* monoclinic In$_{10}$N$_2$As$_5$PSb$_2$ [Pm]: r2SCAN (remark: doubtful: it includes the strain energy of another functional's geometry) energy of mixing ΔE$_{mix}$ (reference states: In$_5$NAs$_3$Sb and In$_5$NP$_3$Sb, both in space group R3m) 1.609 meV/atom